First-principles data

Q: What does DFT-PBEsol give for the (110) surface of tetragonal Fe$_2$Co$_2$Ni (I4mm) (film thickness 3.5 Å)?
A: The magnetic moment per atom is 2.03 μB/atom.

Task: estimate the DFT-PBEsol result for tetragonal CrCoIr$_2$ (P4/mmm).
Answer: magnetic moment per atom 0.21 μB/atom

Q: What does DFT-r2SCAN give for rhombohedral CoNi$_2$Cu$_5$ (R3m)?
A: The magnetic moment per atom is 0.36 μB/atom.

Q: What does DFT-PBEsol give for a film, in (11$\bar{2}$0) orientation, of vanadium monoxide (roughly 9 Å in thickness, outermost O sites occupied by Se)?
A: The magnetic moment per atom is 0.02 μB/atom.

Task: estimate the DFT-r2SCAN result for TiPt2Al4 (R-3m).
Answer: magnetic moment per atom 0.14 μB/atom

Q: What does DFT-r2SCAN give for Co3Ni2AgAl15 (Cm)?
A: The magnetic moment per atom is 0.11 μB/atom.

Q: What does DFT-r2SCAN give for rhombohedral K$_2$MnReF$_{12}$ (R$\bar{3}$m)?
A: The magnetic moment per atom is 0.25 μB/atom.

Task: estimate the optB86b-vdW result for a two-dimensional crystal of rhombohedral lithium hexachloroiridate(IV) (R$\bar{3}$) (number of layers: 2) (remark: doubtful: the smearing may have much effect on the result).
Answer: magnetic moment per atom 0.12 μB/atom

Q: What does DFT-HSE06 give for the (11$\bar{2}$0) surface of trigonal RhCoNiAl$_3$ (P3m1) (film thickness 8.2 Å)?
A: The magnetic moment per atom is 0.25 μB/atom.

Task: estimate the HISS result for tetragonal ZrCo$_2$Ni$_4$ (I4/mmm).
Answer: magnetic moment per atom 0.67 μB/atom

Q: What does r2SCAN+rVV10 give for the (100) surface of orthorhombic CrRu$_3$ (Imm2) (film thickness 6.7 Å) (remark: doubtful)?
A: The magnetic moment per atom is 0.30 μB/atom.

Q: What does HISS give for the (110) surface of Ga2V2O7 (C2/m) (14.6 Å film)?
A: The magnetic moment per atom is 0.18 μB/atom.

Task: estimate the DFT-r2SCAN result for the (100) surface of monoclinic Fe$_3$Pt$_2$Ni (C2/m) (film thickness 6.4 Å).
Answer: magnetic moment per atom 1.80 μB/atom

Task: estimate the HSEsol result for the (101) surface of tetragonal GdFe$_2$B$_2$ (I4/mmm) (film thickness 6.7 Å).
Answer: magnetic moment per atom 2.20 μB/atom

Q: What does DFT-r2SCAN give for the (001) surface of tetragonal RhNi$_4$Cu$_4$ (I4/mmm) (film thickness 5.3 Å)?
A: The magnetic moment per atom is 0.44 μB/atom.

Q: What does DFT-PBEsol give for Sc3RuCo2Sn3 (P-62m)?
A: The magnetic moment per atom is 0.02 μB/atom.

Task: estimate the HSE03 result for the (10$\bar{1}$0) surface of hexagonal GdCuCd (P$\bar{6}$2m) (film thickness 12.8 Å).
Answer: magnetic moment per atom 2.67 μB/atom

Q: What does DFT-PBEsol give for orthorhombic Fe$_3$RuZn$_{12}$ (Amm2) (remark: not the ground state)?
A: The magnetic moment per atom is 0.28 μB/atom.

Task: estimate the HSE12s result for Fe5Co (P-3m1).
Answer: magnetic moment per atom 2.74 μB/atom

Task: estimate the SOGGA result for tetragonal Co$_3$PtNi$_2$ (I4$_1$/amd).
Answer: magnetic moment per atom 1.14 μB/atom

Task: estimate the rVV10 result for a two-dimensional crystal of rhombohedral NiI$_3$ (R$\bar{3}$) (number of layers: 2).
Answer: magnetic moment per atom 0.25 μB/atom

Q: What does DFT-PBEsol give for FeCo2Ni (R3m)?
A: The magnetic moment per atom is 1.57 μB/atom.

Q: What does DFT (LDA) give for Mn3FeB4 (Pm)?
A: The magnetic moment per atom is 0.85 μB/atom.

Q: What does DFT-PBEsol give for monoclinic Fe$_2$RuIr$_8$ (C2/m) (remark: not the ground state)?
A: The magnetic moment per atom is 0.41 μB/atom.

Q: What does DFT-HSE06 give for the (11$\bar{2}$0) surface of hexagonal Co$_5$Cu (P$\bar{6}$m2) (film thickness 7.4 Å) (remark: doubtful: the run may have ended in a false, metastable or unconverged electronic or spin state)?
A: The magnetic moment per atom is 1.66 μB/atom.

Task: estimate the GAM result for monoclinic Sc$_2$VFeO$_6$ (P2$_1$/c).
Answer: magnetic moment per atom 0.62 μB/atom

Q: What does PBEsol+SOC give for Fe4ZnGa (C2/m)?
A: The magnetic moment per atom is 1.49 μB/atom.

Task: estimate the DFT-r2SCAN result for the (110) surface of monoclinic Fe$_5$O$_8$ (C2/m) (film thickness 9.5 Å).
Answer: magnetic moment per atom 1.54 μB/atom

Q: What does BLYP give for the (001) surface of orthorhombic CoPd$_2$ (Immm) (film thickness 8.1 Å)?
A: The magnetic moment per atom is 0.91 μB/atom.

Task: estimate the DFT-r2SCAN result for the (11$\bar{2}$0) surface of rhombohedral LaCrAs$_2$ (R$\bar{3}$m) (film thickness 6.0 Å).
Answer: magnetic moment per atom 0.78 μB/atom

Q: What does DFT-PBEsol give for the (100) surface of tetragonal YbFe$_2$Ge$_2$ (I4/mmm) (film thickness 5.8 Å)?
A: The magnetic moment per atom is 0.68 μB/atom.

Q: What does DFT-PBEsol give for hexagonal NbCo$_2$ (P6$_3$/mmc)?
A: The magnetic moment per atom is 0.23 μB/atom.